monoclinic ScLiN2Cl2 (P2_1/c) by LAK -> computed band gap Eg 0.0 eV